[harmonic transition-state theory on rev-vdW-DF2] dissociation of adsorbed HCOOH into CHOH* and O* on Ru(0001) bearing 1.3 1,5-cyclooctadiene per nm², 1.59 nm² cell, cod: 1,5-cyclooctadiene (remark: this method missed its lab check on clean surfaces' barriers; any barrier to entering the layer is left out): log10 of the reactive uptake coefficient at 300 °C, excluding site blocking by the layer = -3.4
[harmonic transition-state theory on rev-vdW-DF2] dissociation of adsorbed CH3CH(CH3)OH into adsorbed CH3CH(CH3)O and H on PF3-precovered Ir(111) (2.9 PF3 per nm²), 1.03 nm² of surface per periodic cell (remark: this method missed its lab check on clean surfaces' barriers; any barrier to entering the layer is left out; may be too fast, as any rise to the separated fragments isn't counted): log10 of the reactive uptake coefficient at 300 °C, excluding site blocking by the layer = -1.6